According to DFT-PBEsol, neutral Ti_Ag (site 2 of 2) in K2Ag2TiSe4 [C222] (36-atom simulation cell, with respect to the elemental phases) has an E_f of -0.50 eV.
According to DFT-HSE06, Ir4Rh4Zn4Al3In [P-42m] (remark: doubtful) has a D(E) averaged from about 0.4 eV below to about 0.4 eV above E_F of 0.229 states/eV per atom.
At the SG4 level, the (110) surface of CoPdAs6 [C2/m] (8.9 Å film) (remark: doubtful: it includes the strain energy of another functional's geometry) shows a surface energy of 1.02 J/m2.
According to r²SCAN+D3(BJ), a two-dimensional (2D) nanosheet of rhenium ditelluride [P-1] (1-layer slab) has an E_vac − E_CBM of 3.72 eV.